Computed values

Calculations on AlAs₂HfZr₅ (space group Amm2) with DFT-r2SCAN yield an average distance from Hf to its 11 nearest neighbors of 3.105 angstrom.
Calculations on AlAs₂Hf₅Zr (space group Amm2) with DFT-r2SCAN yield an average distance from Hf to its 11 nearest neighbors of 3.053 angstrom.